Calculated properties

We ran GGA-PBEsol on neutral Si on the Ge site (SiGe) (site 7 of 8) in SnSi7Ge8 in Pm, no. 6 (32-atom cell, chemical potentials of the pure elements) and found that its formation enthalpy is 0.01 eV.